DFT results

* InGaZnO4 in P2/m, Ag on Ga's site, Ga and Zn ordered in rows, charge +1, spin 1/2, about Cs symmetry, nucleus: O with 2 Ga at 1.89 to 1.91 Å and 1 Zn at 2.02 Å, 2.62 Å from the atom with the most spin, mean of 2 alike: r²SCAN on HSE06 geometries (remark: in a test radical the isotropic part was over 25% off the all-electron value) isotropic ¹⁷O hyperfine coupling a -3.90 MHz, axial ¹⁷O hyperfine coupling b (A∥ = a + 2b) -6.60 MHz